First-principles data

* Zn₂NBr, nanosheet: GGA-PBE (remark: doubtful) E_vac − E_CBM 3.64 eV